{"formula": "3C-SiC", "sg": "F-43m", "case": "complex of B replacing C and B replacing C, 3C polytype, charge +1, spin 1/2, about Cs symmetry, nucleus: Si with 3 C at 1.86 to 1.90 Å and 1 B at 2.14 Å, 2.14 Å from the atom with the most spin, mean of 2 alike", "xc": "HSE", "remark": "probably depends on the cell's size; the isotropic part lacks core polarization", "isotropic ²⁹Si hyperfine coupling a [MHz]": -2.88, "axial ²⁹Si hyperfine coupling b (A∥ = a + 2b) [MHz]": -5.71}
{"formula": "Si", "case": "complex of substitutional Sn and substitutional Pt, charge -1, spin 1/2, about C1 symmetry, nucleus: Si with 4 Si at 2.35 to 2.37 Å, 3.86 Å from the atom with the most spin", "xc": "DD-PBE0 on HSE06 geometries", "remark": "sensitive to the k-mesh; rough, as it's sensitive to the k-mesh; the isotropic part lacks core polarization", "isotropic ²⁹Si hyperfine coupling a [MHz]": -24.7, "axial ²⁹Si hyperfine coupling b (A∥ = a + 2b) [MHz]": -2.95}